DFT results

When Sr(SH)I in Pnma is calculated with BSE on r²SCAN, the X-ray linear dichroism (XLD) at the sulfur K edge is 0.43 Mb and the redshift of the first sulfur K-edge peak from the conduction band onset by the Bethe-Salpeter equation is 1.7 eV.